Compound	Space group	Method	Nearest neighbours (Mn–Pd) [Å]	Nearest neighbours (Ti–Pd) [Å]	Nearest neighbours (Pd–Pd) [Å]
TiMn2Pd8	C2/m	r2SCAN	2.66	2.69	2.73